Simulation summary

We ran HSE on Ag2CaSe4 in I41/a, tetragonal (remark: doubtful: the average over energy may be far from the value at the Fermi level itself, and can even change the other way) and found that its electronic density of states near the Fermi level (within about 0.4 eV) is 0.156 states/eV per atom.
When Br2ITl in P63/mmc, hexagonal is calculated with GGA-PBEsol, the me* is 0.75 m₀.
We ran MVS on Co2GaV in Fm-3m, cubic and found that its net magnetization is 0.51 μ_B/atom. As measured, Co2GaV (Fm-3m) has a saturation moment per atom of 0.49 μB.
When Ag5CaSi in P4/mmm, tetragonal is calculated with GGA-PBEsol, the bulk modulus B is 80 GPa.
When GeSi4C5 in I-4 (on the lattice of SnSi4C5) is calculated with GLLB-SC, the calculated band-gap energy is 2.68 eV.
When KNa2O4P in I-42m, tetragonal is calculated with HSE, the atomic volume is 14.1 Å³ per atom.
When Cl4K2S in I4/mmm, tetragonal is calculated with vdW-DF2 (remark: doubtful), the mh* (harmonic average over directions) is 5.811 m₀.
When MoN2V in P312, trigonal is calculated with PET-OMat-S (machine-learned potential), the G_VRH is 224.6 GPa, the Young's modulus (Voigt–Reuss–Hill average) is 550.1 GPa, the C11 is 548.3 GPa, the C12 is 186.5 GPa, the C13 is 197.1 GPa and the C33 is 777.9 GPa.
We ran GGA-PBEsol on CoFe2Mn in I4/mmm, tetragonal (remark: doubtful) and found that its min. optical phonon freq. at Γ (imag. as negative) is 218.2 cm-1.
When CoLu2MgO6 in R-3, rhombohedral is calculated with PBEsol+U (remark: doubtful: the run may have ended in a false, metastable or unconverged electronic or spin state), the electronic density of states near the Fermi level (within about 0.2 eV) is 0.305 states/eV per atom, the spin polarisation near the Fermi level is 87.21 % and the maximum spin magnetic moment on a single atom is 2.526 μ_B.
When Sr4Cu2N in I4/mmm is calculated with HISS, the electronic density of states near the Fermi level (within about 0.2 eV) is 0.409 states/eV per atom.
We ran revPBE0 on Ag2Ga2S3Te in C2, monoclinic (under biaxial strain of -1.5% in the (010) plane) and found that its calculated band-gap energy is 2.63 eV.
We ran PET-MAD-S 1.6 (machine-learned potential) on N6Sr in Fddd, orthorhombic (7.5 GPa) and found that its atomic volume is 13.0 Å³ per atom.
When C2HfTa2 in C2/m, monoclinic is calculated with r²SCAN, the atomic volume is 13.7 Å³ per atom.
When AuHfSc2 in P4/mmm, tetragonal is calculated with GGA-PBEsol, the θD^el is 242.7 K.
When GeMoTe3 in R-3, rhombohedral is calculated with r2SCAN+rVV10, the ΔHf is -0.08 eV per atom.